First-principles data

crystal  space group  case  method  result
Pd4Ni  I4/mmm  uniaxially strained by +2% along [110]  r²SCAN  D(E) averaged from about 0.2 eV below to about 0.2 eV above E_F 1.035 states/eV per atom; near-E_F spin polarization -60.12 %; maximum local spin moment 1.108 μ_B; strain energy per atom 2.197 meV per atom; uniaxial tensile stress (negative in compression) 2.504 GPa
SrPdAg  P-6m2  -  LDA  D(E) averaged from about 0.2 eV below to about 0.2 eV above E_F 0.323 states/eV per atom; mean Fermi velocity ⟨v_F⟩ 8.068 10⁵ m/s